DFT results

When YGaN₂ (I4₁/amd, no. 141) is calculated with PBEsol, the E_form is -0.93 eV atom⁻¹. When HfZr₂SiO₈ (Pmm2, no. 25) is calculated with PBEsol, the E_form is -3.06 eV atom⁻¹. When ZrMoCS (P6̄m2, no. 187) (P-6m2 order with 0% unlike pairs) is calculated with PBE (remark: doubtful: it includes the strain energy of another functional's geometry), the E_form is -0.78 eV atom⁻¹. We ran SevenNet-l3i5 (machine-learned potential) on wurtzite ZnS (P63mc) (started as wurtzite) and found that its E_form is -0.81 eV atom⁻¹. As measured, ZnS (phase not stated) has a formation enthalpy of -205.02 kJ/mol (298 K). We ran PET-MAD-S 1.6 (machine-learned potential) on ZrSnS₂Se₂ (Pm, no. 6) (remark: doubtful: it includes the strain energy of another functional's geometry) and found that its E_form is -1.04 eV atom⁻¹. We ran MACE-MPA-0 (machine-learned potential) on Ta₂NbSi₆ (C222, no. 21) and found that its E_form is -0.51 eV atom⁻¹. We ran r2SCAN on LiAsSe₂ (P4/mmm, no. 123) and found that its E_form is -0.51 eV atom⁻¹. When Pt2GeSi (Cm) is calculated with r2SCAN (remark: doubtful: it includes the strain energy of another functional's geometry), the E_form is -0.56 eV atom⁻¹. We ran PBE on V₂RhPd₂Sn (P3̄m1, no. 164) and found that its E_form is -0.18 eV atom⁻¹. We ran PBEsol on Cu₂ScPd (P4/mmm, no. 123) and found that its E_form is -0.35 eV atom⁻¹. We ran PBEsol on ZrNb₄TaN₆ (P3m1, no. 156) and found that its E_form is -1.32 eV atom⁻¹. We ran PBE on Cd2V2O7 (C2/m) and found that its E_form is -1.97 eV atom⁻¹.